Simulation summary

With PBEsol0, we obtain for a neutral Cd vacancy (site 2 of 3) in Cd3Hg3SeTe5 in P3m1 (36-atom cell) (remark: doubtful: the moment doesn't fit the electron count, so bands are partly filled on this k-mesh) a calculated electronic gap between occupied and empty levels of 0.000 eV, a net spin magnetisation per cell of 0.500 Bohr magnetons and a maximum site-projected spin moment of 0.072 Bohr magnetons.

Calculations on Ta incorporated on the Se sublattice (site 1 of 2) in gamma-gallium selenide in R3m (with 7.14% tantalum) with HSEsol yield a calculated electronic gap between occupied and empty levels of 0.000 eV, a net spin magnetisation per cell of 1 Bohr magnetons and a maximum site-projected spin moment of 0.731 Bohr magnetons.

Calculations on Si incorporated on the P sublattice in Sr2PAt in R-3m (1 out of 7) with hybrid DFT (HSE06) yield a calculated electronic gap between occupied and empty levels of 0.982 eV, a net spin magnetisation per cell of 1 Bohr magnetons and a maximum site-projected spin moment of 0.192 Bohr magnetons.

With HISS+SOC, we obtain for Lu incorporated on the Bi sublattice in skippenite (Bi2Se2Te) in R-3m (with 7.14% lutetium) (remark: doubtful) a calculated electronic gap between occupied and empty levels of 0.680 eV.

With optB86b-vdW, we obtain for Be incorporated on the Sb sublattice (6-fold site) in Sb4Te3 in R-3m (1 out of 16) a calculated electronic gap between occupied and empty levels of 0.000 eV.

With WC, we obtain for GaIn6N7 in R-3 a calculated electronic gap between occupied and empty levels of 0.156 eV.

With LC-ωPBE, we obtain for Cl incorporated on the Si sublattice in SiN2 in Pa-3 (1 out of 16) a calculated electronic gap between occupied and empty levels of 5.981 eV, a net spin magnetisation per cell of 1 Bohr magnetons and a maximum site-projected spin moment of 0.274 Bohr magnetons.

Calculations on Pb incorporated on the In sublattice (site 6 of 6) in In6Te2Se3S in P3m1 (1 out of 18) with HSE06+D3(BJ) yield a calculated electronic gap between occupied and empty levels of 0.000 eV.

With DFT-LDA, we obtain for Sn incorporated on the Ga sublattice in GaAgSeTe in I212121 (1 out of 8) a calculated electronic gap between occupied and empty levels of 0.000 eV.

Calculations on N incorporated on the O sublattice in beryllium oxide in Pm-3n (1 out of 24) with PBE0 yield a calculated electronic gap between occupied and empty levels of 3.658 eV, a net spin magnetisation per cell of 1 Bohr magnetons and a maximum site-projected spin moment of 0.504 Bohr magnetons.

Calculations on In incorporated on the Mn sublattice in MnLaCsCl6 in P312 (1 out of 6) with HISS yield a calculated electronic gap between occupied and empty levels of 1.434 eV, a net spin magnetisation per cell of 26 Bohr magnetons and a maximum site-projected spin moment of 4.663 Bohr magnetons.

Calculations on stannite-type ZnCu2GeTe4 with hybrid DFT (HSE06) yield a calculated electronic gap between occupied and empty levels of 0.532 eV.

With DFT (PBEsol), we obtain for Ga substituting for Zn (site 2 of 5) in MgZn5Te6 in P3m1 (1 in 15) a calculated electronic gap between occupied and empty levels of 0.000 eV.

With hybrid DFT (HSE06), we obtain for a neutral Si-site vacancy (next to 2 Ge and 2 Si) in GeSi2 in P2/m (48 atoms per supercell) (remark: doubtful: the moment doesn't fit the electron count, so bands are partly filled on this k-mesh) a calculated electronic gap between occupied and empty levels of 0.000 eV, a net spin magnetisation per cell of 0.750 Bohr magnetons and a maximum site-projected spin moment of 0.204 Bohr magnetons.

Calculations on Cd9Se3Te5S in P31m (near configuration) with DFT-LDA yield a calculated electronic gap between occupied and empty levels of 0.041 eV.

Calculations on C incorporated on the As sublattice (site 1 of 3) in ordered NbAs0.5P0.5 in C2 (with 25% carbon) with hybrid DFT (HSE06) yield a calculated electronic gap between occupied and empty levels of 0.000 eV.

Calculations on Mo incorporated on the Bi sublattice (6-fold site) in bismuth niobate in P-1 (1 out of 4) with DFT (r2SCAN) yield a calculated electronic gap between occupied and empty levels of 1.111 eV.

With DFT-LDA, we obtain for a neutral Ge vacancy (next to 1 Si and 3 Sn) in Si3Ge2Sn in Pm (24-atom cell) a calculated electronic gap between occupied and empty levels of 0.000 eV.

Calculations on CuAu-ordered CuInS2 in P-4m2 with TM yield a calculated electronic gap between occupied and empty levels of 0.117 eV.

With DFT-LDA, we obtain for a neutral P-site vacancy in ordered InP0.5As0.5 in Pca21 (32 atoms per supercell) a calculated electronic gap between occupied and empty levels of 0.000 eV.

Calculations on Pd incorporated on the In sublattice in zinc-blende indium antimonide in F-43m (1 out of 16) with DFT (PBEsol) yield a calculated electronic gap between occupied and empty levels of 0.000 eV.

With HSE06+D3(BJ), we obtain for Sb incorporated on the Te sublattice (next to 3 Al) in AlGa3TeSe3 in P3m1 (1 out of 6) a calculated electronic gap between occupied and empty levels of 0.000 eV.

Calculations on a neutral P vacancy (site 5 of 5) in In5Al2N2P5 in Imm2 (28-atom cell) with DFT-LDA yield a calculated electronic gap between occupied and empty levels of 0.000 eV.

Calculations on Ga3In3PSb5 in Pm with MS2 yield a calculated electronic gap between occupied and empty levels of 0.019 eV.